formula & space group & system & theory & electron effective mass [m_0] \\
\hline
CsK$_2$Au$_3$Sb$_2$ & R$\bar{3}$m & - & GGA-PBEsol & 0.18 \\
KNbO3 & Amm2 & at 5 GPa & HSE & 0.47 \\